First-principles data

Task: estimate the optB88-vdW result for CsGaInO4Rb in I-4 (at 3 GPa).
Answer: volume 18.2 Å³/atom

Task: estimate the HSE result for CaGa2S2Te2 in C2.
Answer: formation energy -1.00 eV/atom